DFT results

harmonic transition-state theory on r²SCAN+rVV10//rev-vdW-DF2 predicts that the reaction MoO2Br2* → MoOBr2* + O* on Mo(110) precovered with 14.3 Al per nm² (1.12 nm² cell) (remark: the same calculation in rev-vdW-DF2 missed its lab check on clean surfaces' barriers; the barrier may be far too high, as the top wasn't joined to the reactant; no saddle, as the path falls straight to the products; may be too fast, as any rise to the separated fragments isn't counted) has a log₁₀ of the surface reaction probability per collision from the gas phase at 300 °C of 0.0. harmonic transition-state theory on r²SCAN+rVV10//rev-vdW-DF2 gives Ru(acac)2(CO)2(ads) → Ru(CH3C(O)CHC(CH2)O)(acac)(CO)2(ads) + H(ads) on B-precovered Ru(10-15) (10.6 B/nm²) (1.69 nm² cell, acac: acetylacetonate) (remark: the same calculation in rev-vdW-DF2 missed its lab check on clean surfaces' barriers; the search may have missed a lower arrangement of the layer; may be too fast, as any rise to the separated fragments isn't counted) a log₁₀ of the surface reaction probability per collision from the gas phase at 300 °C of 0.0. harmonic transition-state theory on r²SCAN+rVV10//rev-vdW-DF2 predicts that the reaction Rh(EtCp)(chd)* → Rh(cyclo[CH2CHCHCHCHCH])(EtCp)* + H* on Rh(211) precovered with 1.1 (EtCp) per nm² (1.78 nm² cell, chd: 1,3-cyclohexadiene) (remark: the same calculation in rev-vdW-DF2 missed its lab check on clean surfaces' barriers; the slab's lower magnetic state isn't used; may be too fast, as any rise to the separated fragments isn't counted) has a log₁₀ of the reaction probability per gas-surface collision at 300 °C, without blocking by the layer of 0.0. harmonic transition-state theory on rev-vdW-DF2 predicts that the reaction IrH(CO)4* → IrH(CO)3* + CO* on Ir(111) precovered with 5.8 NH per nm² (1.03 nm² cell) (remark: this method missed its lab check on clean surfaces' barriers; the layer rearranges into a higher form than its reference, and a lower one may exist; an earlier saddle may be higher; may be too fast, as any rise to the separated fragments isn't counted) has a log₁₀ of the reaction probability per gas-surface collision at 300 °C, without blocking by the layer of 0.0.